Computed values

decomposition of adsorbed RuCl2(CO)3 to adsorbed RuCl2(CO)2 and adsorbed CO on Al/Ru-terminated RuAl(110)
functional: rev-vdW-DF2
remark: this method missed its lab check; the barrier may be too low, as DFT didn't follow the whole path; it probably has a faster way to split
activation energy (Ea) relative to the adsorbed reactant state: 0.30 eV
apparent activation energy relative to the gas-phase reactant: -4.60 eV

HCOOH* → COOH* + H* on Ru(10-15) at a p-cymene precoverage of 0.6 nm⁻², 1.69 nm² cell, cymene: p-cymene
functional: harmonic transition-state theory on rev-vdW-DF2
remark: this method missed its lab check on clean surfaces' barriers; the search may have missed a lower arrangement of the layer; any barrier to entering the layer is left out
log10 of the reactive uptake coefficient at 300 °C, excluding site blocking by the layer: 0.0